## SiN(CH3)2 on Mo(111)
rev-vdW-DF2 results
minimum adsorbate–surface N–Mo distance: 2.28 Å
minimum adsorbate–surface Si–Mo distance: 2.54 Å
d(C–N) in the adsorbate: 1.48 Å
d(N–Si) in the adsorbate: 1.88 Å